Computed values

PrAuSi in P63mc was studied in HSE06, where its density of states within about 0.2 eV of the Fermi level equals 0.269 states/eV per atom, its spin polarisation near the Fermi level equals 52.34 % and its largest spin moment on one atom equals 2.013 μB.
rhombohedral LaSc3O6 in R3 was studied in vdW-DF-C09 (remark: doubtful), where its mean electron mass equals 3.25 electron masses.
Within HSE06, hexagonal Rb2AgAuTe2 in P-6m2 is found to have an elastic constant C44 of 10.41 GPa, a Poisson's ratio (Hill average) of 0.261, a longitudinal speed of sound in a polycrystal of 2.823 km/s, a transverse speed of sound in a polycrystal of 1.605 km/s and an elastic Debye temperature of 162.8 K.
Within r²SCAN, tetragonal GaAl2PAs2 in I-4m2 (uniaxial [001] strain of +2%) is found to have a volume of 22.2 Å³ per atom.
Within HSE06, tetragonal Cs2GeF2Cl4 in I4/mmm ((001) in-plane biaxial strain of +3%, no out-of-plane cell relaxation) is found to have a theoretical band gap of 4.71 eV.
Within SevenNet-l3i5 (machine-learned potential), tetragonal Ga4GeO4 in I-4 is found to have an energy of formation of -1.15 eV per atom.
In3Ga5As8 in R3m was studied in r²SCAN, where its energy of formation equals -0.40 eV per atom.
orthorhombic HfSi3C4 in Amm2 was studied in r²SCAN, where its mean electron mass equals 0.41 electron masses.
tetragonal V2TaIr in P42/mmc was studied in HSE06, where its energy of formation equals -0.53 eV per atom.
Within HSE06, orthorhombic LaAg2Zn2 in Fmmm is found to have a density of states within about 0.4 eV of the Fermi level of 0.577 states/eV per atom.
monoclinic InAl2GaAs2Sb2 in Pm (-0.75% biaxial strain parallel to (010)) was studied in GGA-PBEsol, where its volume equals 26.8 Å³ per atom.
tetragonal MgHgTe2 in P-4m2 was studied in GGA-PBEsol, where its lattice thermal conductivity across the c axis at 300 K equals 1.748 W/(m K) and its lattice thermal conductivity along the c axis at 300 K equals 1.279 W/(m K).
Within r²SCAN, In2Ti2O7 in C2/m is found to have a mean distance from In to its 6 nearest neighbours of 2.181 Å.
Within HSE06, hexagonal AgPdGa in P-6m2 is found to have a volume of 16.0 Å³ per atom.
Within SOGGA, tetragonal BSi2As in I-42d (-0.75% biaxial strain parallel to (001)) (remark: without LO-TO splitting) is found to have a top optical phonon of 765 cm⁻¹.
tetragonal PbGeTe4 in I422 ((001) in-plane biaxial strain of +1%, no out-of-plane cell relaxation) was studied in LDA (remark: without LO-TO splitting), where its top optical phonon equals 160 cm⁻¹.
orthorhombic MnAs2 in Pnnm was studied in LDA, where its net moment equals 0.33 μB per atom.
monoclinic In2S3 in C2/m was studied in PET-OMAD-S (machine-learned potential), where its shear modulus (Hill average) equals 30.12 GPa, its Young's modulus (Hill average) equals 73.22 GPa, its Poisson's ratio (Hill average) equals 0.215, its longitudinal speed of sound in a polycrystal equals 4.176 km/s, its transverse speed of sound in a polycrystal equals 2.515 km/s and its elastic Debye temperature equals 292.4 K.
monoclinic Sr2Ag3Al in Cm was studied in GGA-PBEsol, where its density equals 5.974 g/cm³, its mean distance to the nearest neighbour equals 2.870 Å, its lattice constant a equals 10.92 Å, its lattice constant b equals 4.760 Å, its lattice constant c equals 7.678 Å and its β of the conventional cell equals 132.9 °.
orthorhombic AcAg2BS4 in I222 was studied in GGA-PBEsol, where its transverse speed of sound in a polycrystal equals 2.140 km/s and its elastic Debye temperature equals 266.6 K.
Within rVV10, CaICl in C2/m is found to have a volume of 34.0 Å³ per atom.
tetragonal ZrAuCu in I4mm was studied in r²SCAN, where its bulk modulus equals 148 GPa.
rhombohedral RbHS in R3m (P = 3 GPa) was studied in DD-r2SCANH, where its theoretical band gap equals 6.16 eV.
wurtzite CdSe (P = 2 GPa) was studied in HSE06, where its theoretical band gap equals 1.65 eV. When CdSe (P63mc) at ambient pressure is measured, the band gap is 1.7 eV (bulk).